Simulation summary

r2SCAN predicts that Pt2GeSi [Pmc21] has an average DOS within approximately ±0.4 eV of the Fermi level of 0.244 states/eV per atom.
PBEsol predicts that Mg3TlInGa3 [C2] has an average DOS within approximately ±0.4 eV of the Fermi level of 0.384 states/eV per atom and an energy of mixing ΔE<sub>mix</sub> (reference states: Mg<sub>3</sub>In<sub>2</sub>Ga<sub>3</sub> and Mg<sub>3</sub>Tl<sub>2</sub>Ga<sub>3</sub>, both in space group Immm) of 3.549 meV/atom.
MS-B86bl gives a silver dopant on a calcium site (AgCa) in CaTi<sub>2</sub>O<sub>4</sub> [No. 63] (1 in 6) an average DOS within approximately ±0.4 eV of the Fermi level of 0.382 states/eV per atom.
PBEsol gives a tungsten dopant on a tantalum site (WTa) in K<sub>3</sub>ScTa<sub>2</sub>O<sub>9</sub> [No. 164] (1 in 6) an average DOS within approximately ±0.4 eV of the Fermi level of 0.505 states/eV per atom.
r²SCAN-L predicts that TaSiC<sub>2</sub> [No. 115] has an average DOS within approximately ±0.4 eV of the Fermi level of 0.269 states/eV per atom.
HSE06 predicts that an iridium dopant on a cobalt site (IrCo) in SrCoRuGe<sub>2</sub> [No. 119] (1 in 5) has an average DOS within approximately ±0.4 eV of the Fermi level of 0.316 states/eV per atom.
r2SCAN predicts that a neutral nickel antisite on the lanthanum site (NiLa) in LaZrNi<sub>2</sub>Ge<sub>2</sub> [No. 164] (24-atom cell) has an average DOS within approximately ±0.4 eV of the Fermi level of 0.502 states/eV per atom.
LDA predicts that a manganese dopant on a scandium site (MnSc) in ScAl<sub>2</sub>Si<sub>2</sub> [No. 164] (16.7% Mn) (remark: doubtful: the k-mesh, or the interpolation on it, may be too coarse) has an average DOS within approximately ±0.4 eV of the Fermi level of 0.375 states/eV per atom.
HSEsol predicts that B20 NiSi [P213] has an average DOS within approximately ±0.4 eV of the Fermi level of 0.250 states/eV per atom.
PBEsol gives In<sub>3</sub>GaSb<sub>2</sub>Bi<sub>2</sub> [No. 5] an average DOS within approximately ±0.4 eV of the Fermi level of 0.076 states/eV per atom and an energy of mixing ΔE<sub>mix</sub> (reference states: In<sub>2</sub>SbBi and Ga<sub>2</sub>SbBi, both in space group I-42d) of 4.278 meV/atom.
r2SCAN gives a lead dopant on an aluminum site (PbAl) (4-fold site) in Al<sub>4</sub>Hf<sub>2</sub>NbC<sub>6</sub> [No. 166] (1 in 16) an average DOS within approximately ±0.4 eV of the Fermi level of 0.136 states/eV per atom.
r2SCAN gives a neutral gallium antisite on the antimony site (GaSb) in GaGe<sub>2</sub>Sb [No. 122] (32-atom cell) an average DOS within approximately ±0.4 eV of the Fermi level of 0.169 states/eV per atom.
rVV10 gives HfTiNbTe<sub>6</sub> [No. 8] an average DOS within approximately ±0.4 eV of the Fermi level of 0.579 states/eV per atom, a G<sub>H</sub> of 14.09 GPa, a VRH Young's modulus of 36.60 GPa, a maximum zone-centre vibrational frequency of the computational cell of 236.2 cm^-1, an energy of mixing ΔE<sub>mix</sub> (reference states: Hf<sub>2</sub>NbTe<sub>6</sub> and Ti<sub>2</sub>NbTe<sub>6</sub>, both in space group C2/m) of 2.884 meV/atom and a polycrystalline Poisson's ratio ν (Hill average) of 0.299.
LDA gives Sr4Zn2AlSi5 [P-6m2] an average DOS within approximately ±0.4 eV of the Fermi level of 0.398 states/eV per atom.
HSE06 predicts that a gallium dopant on an aluminum site (GaAl) in Ti<sub>7</sub>Al [No. 225] (1 in 4) has an average DOS within approximately ±0.4 eV of the Fermi level of 0.988 states/eV per atom.
PBEsol gives a gold dopant on a palladium site (AuPd) in Sc<sub>3</sub>Pd<sub>2</sub>Al<sub>3</sub>Si [No. 157] (1 in 12) an average DOS within approximately ±0.4 eV of the Fermi level of 0.496 states/eV per atom.
HSE12s gives Chevrel-phase YMo<sub>6</sub>S<sub>8</sub> [No. 148] an average DOS within approximately ±0.4 eV of the Fermi level of 0.316 states/eV per atom.
BEEF-vdW predicts that an antimony dopant on a tin site (SbSn) in Pd<sub>6</sub>SnBi<sub>2</sub> [No. 8] (1 in 4) has an average DOS within approximately ±0.4 eV of the Fermi level of 0.394 states/eV per atom.
r²SCAN+D3(BJ)-ATM predicts that a neutral Cu vacancy in Sc2CuGa2 [C2/m] (30-atom cell) has an average DOS within approximately ±0.4 eV of the Fermi level of 0.632 states/eV per atom.
AM05 predicts that Nb5Se4 [I4/m] has an average DOS within approximately ±0.4 eV of the Fermi level of 0.569 states/eV per atom.
rev-vdW-DF2 predicts that Ca<sub>6</sub>Mg<sub>5</sub>Al [No. 12] has an average DOS within approximately ±0.4 eV of the Fermi level of 0.761 states/eV per atom.
HSE06 predicts that Zr4RuN2 [Cmcm] has an average DOS within approximately ±0.4 eV of the Fermi level of 0.355 states/eV per atom.
SCAN+rVV10 predicts that CaTi<sub>2</sub>InGa<sub>3</sub> [No. 42] has an average DOS within approximately ±0.4 eV of the Fermi level of 0.734 states/eV per atom and an energy of mixing ΔE<sub>mix</sub> (reference states: CaTi<sub>2</sub>Ga<sub>4</sub> and CaTi<sub>2</sub>In<sub>4</sub>, both in space group I4/mmm) of 22.54 meV/atom.
HSE06 gives Ni<sub>2</sub>AlO<sub>4</sub> [No. 141] an average DOS within approximately ±0.4 eV of the Fermi level of 0.192 states/eV per atom, a spin polarization ratio near the Fermi energy of 100 % and a max. atomic spin moment m<sub>s</sub> of 1.457 μ_B.
PBEsol gives a neutral scandium antisite on the molybdenum site (ScMo) in ScMoB<sub>2</sub> [No. 38] (28-atom cell) an average DOS within approximately ±0.4 eV of the Fermi level of 0.425 states/eV per atom.
HISS predicts that a zinc dopant on a gallium site (ZnGa) in Sr<sub>5</sub>Ga<sub>2</sub>Bi [No. 69] (1 in 8) (remark: doubtful: the average over energy may be far from the value at the Fermi level itself, and can even change the other way) has an average DOS within approximately ±0.4 eV of the Fermi level of 0.665 states/eV per atom.
PBEsol gives a tantalum dopant on a scandium site (TaSc) in ScRuGa<sub>5</sub> [No. 123] (1 in 4) an average DOS within approximately ±0.4 eV of the Fermi level of 0.370 states/eV per atom.
PBEsol gives a neutral Al vacancy in NbPd5Al [P4/mmm] (28-atom cell) an average DOS within approximately ±0.4 eV of the Fermi level of 0.257 states/eV per atom.
OFR2 predicts that a neutral Zr interstitial in ZrTaSn2Se8 [P2/m] (36-atom cell) has an average DOS within approximately ±0.4 eV of the Fermi level of 0.322 states/eV per atom.
PBEsol predicts that a neutral strontium monovacancy (VSr) in SrAu<sub>3</sub>Ge [No. 12] (30-atom cell) (remark: doubtful: the average over energy may be far from the value at the Fermi level itself, and can even change the other way) has an average DOS within approximately ±0.4 eV of the Fermi level of 0.336 states/eV per atom.
PBEsol gives Sn substituting for Ge in CaPtGe [P31m] (1 in 9) an average DOS within approximately ±0.4 eV of the Fermi level of 0.448 states/eV per atom.
HSE06 predicts that Ga substituting for Si (site 1 of 2) in Mo4Co4GeSi3 [C2] (1 in 9) has an average DOS within approximately ±0.4 eV of the Fermi level of 0.388 states/eV per atom.